DFT results

## cubic nickel monoaluminide in Pm-3m, sheared along [001] on (110) with all other stress components relaxed to a constant 2 GPa hydrostatic tension, stress and strain in excess of their hydrostatic values
r2SCAN results
remark: past the first instability in r2SCAN
minimum Ni–Al distance at maximum stress among atoms that are neighbors in the unstrained crystal: 2.36 Å
maximum Ni–Al bond length at peak stress (bonds as defined in the unstrained crystal): 2.88 Å
minimum Ni–Ni distance at maximum stress among atoms that are neighbors in the unstrained crystal: 2.75 Å
longest Ni–Ni bond length at peak stress (bonds as defined in the unstrained crystal): 3.04 Å
minimum Al–Al distance at maximum stress among atoms that are neighbors in the unstrained crystal: 2.75 Å
longest Al–Al bond length at peak stress (bonds as defined in the unstrained crystal): 3.04 Å